Simulation summary

Calculations on triclinic Li2AlGaSeTe3 (space group P1) with DFT (r2SCAN) yield an E_form of -0.88 eV per atom.

With MACE-MPA-0 (machine-learned potential), we obtain for tetragonal Zr5RuCo4 (space group P4/mmm) an E_form of -0.35 eV per atom.

With hybrid DFT (HSE06), we obtain for monoclinic Sr2Pb4I11Br (space group Pm) (remark: doubtful: it includes the strain energy of another functional's geometry) an E_form of -1.22 eV per atom.

Calculations on tetragonal HfFe4Ge6 (space group I-42m) with hybrid DFT (HSE06) (remark: doubtful: it includes the strain energy of another functional's geometry) yield an E_form of 0.24 eV per atom.

Calculations on hexagonal Ba3AlN3 (space group P63/m) with DFT (r2SCAN) yield an E_form of -0.87 eV per atom.

With optPBE-vdW, we obtain for monoclinic LaRhGe (space group C2/m) (remark: doubtful: it includes the strain energy of another functional's geometry) an E_form of -0.86 eV per atom.

With SG4, we obtain for LaGa4Al (space group Cmcm) (remark: doubtful: it includes the strain energy of another functional's geometry) an E_form of -0.38 eV per atom.

Calculations on monoclinic Bi3InSb2Te9 (space group Cm) with SevenNet-0+D3(BJ) (machine-learned potential) yield an E_form of -0.23 eV per atom.

With LAK, we obtain for CaSn4O9 (space group C2) (remark: doubtful: it includes the strain energy of another functional's geometry) an E_form of -2.00 eV per atom.

With MACE-MPA-0 (machine-learned potential), we obtain for monoclinic Ge2Bi3SbTe8 (space group Pm) (remark: doubtful: it includes the strain energy of another functional's geometry) an E_form of -0.20 eV per atom.

With DFT-LDA, we obtain for Sc4GaC2Sb (space group P-6m2) (remark: doubtful: it includes the strain energy of another functional's geometry) an E_form of -0.70 eV per atom.

With r2SCAN+D3(BJ), we obtain for Hf2ZrTiSe8 (space group C2/m) an E_form of -1.48 eV per atom.

With r2SCAN+D3(BJ)-ATM, we obtain for monoclinic Ca2Pd2TeSeO12 (space group C2) an E_form of -1.44 eV per atom.

Calculations on rhombohedral TiNb3CN3 (space group R3m) with MS0 (remark: doubtful: it includes the strain energy of another functional's geometry) yield an E_form of -1.09 eV per atom.

With DFT-LDA, we obtain for orthorhombic Ba2Bi2O5 (space group Pnma) (remark: doubtful: it includes the strain energy of another functional's geometry) an E_form of -2.15 eV per atom.

Calculations on Ga2Ge2O7 (space group C2/m) with hybrid DFT (HSE06) yield an E_form of -1.75 eV per atom.